Computed values

KLaTi2O6 (space group Fm-3m)
functional: PBEsol+U
ΔE (vs. Amm2 phase): 58.76 meV atom⁻¹

ZrTiVN3 (space group P-3m1), P-3m1 order with 0% unlike pairs
functional: optB86b-vdW
remark: doubtful: it includes the strain energy of another functional's geometry
energy relative to the P3m1 ordering: 5.629 meV atom⁻¹

MgHg2Be2S5 (space group I-4m2)
functional: PBEsol
calculated minimum direct energy gap: 1.266 eV

FrCrS2 (space group R-3m), spins parallel
functional: r2SCAN
net magnetic moment μ: 0.8 Bohr magnetons per atom